DFT results

Task: estimate the r2SCAN result for AlB2-type yttrium diboride.
Answer: formation energy -0.64 eV/atom

Q: What does PW91 give for ordered Sn0.5Ge0.5 (P6_3mc, #186)?
A: The formation energy is 0.04 eV/atom.

Task: estimate the PBEsol result for a sheet of SnGeS2Se2 (remark: doubtful: it includes the strain energy of another functional's geometry).
Answer: formation energy -0.26 eV/atom

Q: What does LDA give for TlGaTeS (R3m, #160) (remark: doubtful: it includes the strain energy of another functional's geometry)?
A: The formation energy is -0.22 eV/atom.